Simulation summary

- TiN(001)/m-ZrO2(010)/TiN(001) stack, mean line of the regular O atoms 3 to 5.5 Å from the metal in the monoclinic ZrO2(010) in a stack: PBEsol on r2SCAN geometries (remark: one small model of the interface; the stack has a lower, rebuilt form) σ(ΔEB) over atoms for O 1s (initial state) 0.17 eV